DFT results

r²SCAN run on rock salt YAs in Fm-3m, (001) surface plane, slab thickness = 14.6 Å (remark: doubtful) finished: WF = 4.0 eV
PBE+D3(BJ) run on rhombohedral Pb3Ba in R-3m, (0001) surface plane, slab thickness = 22.6 Å finished: WF = 3.2 eV